Computed values

At the r²SCAN+rVV10 with HSE06 band edges level, SnSe(010) [Cmcm]/Zn2SnO4(001) [Imma] [spinel (100)] shows a valence offset (film less substrate) of 2.62 eV and a conduction offset (film less substrate) of 0.30 eV.
At the r²SCAN+rVV10 with HSE06 band edges level, CaP(10-10) [P-62m]/BiFeO3(11-20) [R3c] shows a valence offset (film less substrate) of 2.22 eV and a conduction offset (film less substrate) of -0.14 eV.
According to r²SCAN+rVV10 with HSE06 band edges, ZnS(110) [F-43m]/Cu2SnS3(010) [Cc] has a valence offset (film less substrate) of -1.51 eV and a conduction offset (film less substrate) of 1.29 eV.
According to r²SCAN+rVV10 with HSE06 band edges, AlP(110) [F-43m]/Si3Ge(112) [P-4m2] [diamond structure (110)], coincidence cell 2 (remark: this method missed its lab check) has a valence offset (film less substrate) of -1.34 eV and a conduction offset (film less substrate) of 0.10 eV.
At the r²SCAN+rVV10 with HSE06 band edges level, Ca2Si(001) [Pnma]/Ta2O5(100) [C2/c] shows a valence offset (film less substrate) of 4.11 eV and a conduction offset (film less substrate) of 0.10 eV.
According to r²SCAN+rVV10 with HSE06 band edges, Sr3Sn2O7(100) [Cmcm]/Sr3P4(110) [Fdd2] has a valence offset (film less substrate) of -2.32 eV and a conduction offset (film less substrate) of 0.31 eV.
According to r²SCAN+rVV10 with HSE06 band edges, SrF2(110) [Fm-3m]/SnO2(100) [P4_2/mnm] has a valence offset (film less substrate) of -1.77 eV and a conduction offset (film less substrate) of 4.45 eV.
At the r²SCAN+rVV10 with HSE06 band edges level, SiC2N4(110) [Pn-3m]/Ca2SnO4(101) [Pbam] shows a valence offset (film less substrate) of -0.32 eV and a conduction offset (film less substrate) of 0.77 eV.
According to r²SCAN+rVV10 with HSE06 band edges, Cu2ZnGeS4(001) [I-42m]/ZrO2(100) [Pca2_1] has a valence offset (film less substrate) of 3.42 eV and a conduction offset (film less substrate) of -0.42 eV.
According to r²SCAN+rVV10 with HSE06 band edges, Be2C(111) [Fm-3m]/CdTe(111)B [F-43m] has a valence offset (film less substrate) of 0.69 eV and a conduction offset (film less substrate) of 1.31 eV.
At the r²SCAN+rVV10 with HSE06 band edges level, Er2O2Se(01-11) [P-3m1]/ZrS3(001) [P2_1/m] (remark: 4f levels left out) shows a valence offset (film less substrate) of 1.38 eV and a conduction offset (film less substrate) of 2.39 eV.
At the r²SCAN+rVV10 with HSE06 band edges level, AlInN2(010) [Pmc2_1] [wurtzite (10-10)]/CdP2(100) [Pna2_1] shows a valence offset (film less substrate) of -1.05 eV and a conduction offset (film less substrate) of -0.65 eV.
At the r²SCAN+rVV10 with HSE06 band edges level, Pnma YFeO3(100) on Pbcn Rh2O3(001) shows a valence offset (film less substrate) of -0.75 eV and a conduction offset (film less substrate) of 0.31 eV.
At the r²SCAN+rVV10 with HSE06 band edges level, Nb2Se9(001) [P-1]/TiCoSb(100) [F-43m] shows a valence offset (film less substrate) of -0.22 eV and a conduction offset (film less substrate) of -0.13 eV.
At the r²SCAN+rVV10 with HSE06 band edges level, GdGaO3(110) [Pnma]/Bi2MoO6(120) [Pca2_1] (remark: 4f levels left out) shows a valence offset (film less substrate) of -0.35 eV and a conduction offset (film less substrate) of 2.42 eV.
According to r²SCAN+rVV10 with HSE06 band edges, InSe(0001) [P6_3/mmc]/TaBO4(110) [I4_1/amd] has a valence offset (film less substrate) of 3.79 eV and a conduction offset (film less substrate) of -0.38 eV.
At the r²SCAN+rVV10 with HSE06 band edges level, AuBr(001) [P4_2/ncm]/Ge(100) [Fd-3m] shows a valence offset (film less substrate) of -1.67 eV and a conduction offset (film less substrate) of 0.16 eV.
At the r²SCAN+rVV10 with HSE06 band edges level, Pnnm RuAs2(101) on Fm-3m CoO(100) shows a valence offset (film less substrate) of 0.95 eV and a conduction offset (film less substrate) of -1.67 eV.
According to r²SCAN+rVV10 with HSE06 band edges, SrO2(001) [I4/mmm]/In2O3(100) [Ia-3] has a valence offset (film less substrate) of 0.36 eV and a conduction offset (film less substrate) of 2.46 eV.
According to r²SCAN+rVV10 with HSE06 band edges, Ar(110) [Fm-3m]/GdAlO3(100) [Pnma] (remark: 4f levels left out) has a valence offset (film less substrate) of -3.64 eV and a conduction offset (film less substrate) of -0.06 eV.
At the r²SCAN+rVV10 with dielectric-dependent hybrid r²SCAN band edges level, F-43m GaP(110) on P-4m2 Ga2AsP(112) [zincblende (110)], fit 2 (remark: not checked against measurements) shows a valence offset (film less substrate) of -0.36 eV and a conduction offset (film less substrate) of 0.10 eV.
At the r²SCAN+rVV10 with HSE06 band edges level, Fm-3m Li2Te(110) on P42/mnm SnO2(100) shows a valence offset (film less substrate) of 2.31 eV and a conduction offset (film less substrate) of 2.38 eV.
At the r²SCAN+rVV10 with HSE06 band edges level, AlSb(110) [F-43m]/NiF2(110) [P4_2/mnm] shows a valence offset (film less substrate) of 3.78 eV and a conduction offset (film less substrate) of -0.65 eV.
According to r²SCAN+rVV10 with HSE06 band edges, NbFeSb(110) [F-43m]/La2SiO5(010) [P2_1/c] has a valence offset (film less substrate) of 3.41 eV and a conduction offset (film less substrate) of -1.58 eV.
According to r²SCAN+rVV10 with HSE06 band edges, YPO4(100) [I4_1/amd]/InN(10-10) [P6_3mc] has a valence offset (film less substrate) of -2.24 eV and a conduction offset (film less substrate) of 4.95 eV.
At the r²SCAN+rVV10 with HSE06 band edges level, GeSb2Te4(0001) [R-3m]/Si(111) [Fd-3m] shows a valence offset (film less substrate) of 0.55 eV.
According to r²SCAN+rVV10 with HSE06 band edges, F-43m ScNiBi(110) on P63/mmc BN(0001) has a valence offset (film less substrate) of 3.35 eV and a conduction offset (film less substrate) of -1.96 eV.
According to r²SCAN+rVV10 with HSE06 band edges, SrZnF4(001) [I4_1/a]/AlInP2(001) [P-4m2] [zincblende (100)] has a valence offset (film less substrate) of -5.86 eV and a conduction offset (film less substrate) of -0.39 eV.
At the r²SCAN+rVV10 with HSE06 band edges level, CsBr(110) [Pm-3m]/GeSe(001) [Pnma] shows a valence offset (film less substrate) of -1.92 eV and a conduction offset (film less substrate) of 2.31 eV.
At the r²SCAN+rVV10 with HSE06 band edges level, MgGeP2(110) [I-42d]/Ba3P14(010) [P2_1/c] shows a valence offset (film less substrate) of 0.72 eV and a conduction offset (film less substrate) of 0.37 eV.
According to r²SCAN+rVV10 with HSE06 band edges, P4/nmm PrOBr(001) on P212121 BaSiO3(001) (remark: 4f levels left out) has a valence offset (film less substrate) of -1.19 eV and a conduction offset (film less substrate) of -2.27 eV.
According to r²SCAN+rVV10 with HSE06 band edges, Ca2ZnN2(001) [I4/mmm]/LaBO3(101) [Pnma] has a valence offset (film less substrate) of 3.61 eV and a conduction offset (film less substrate) of -1.52 eV.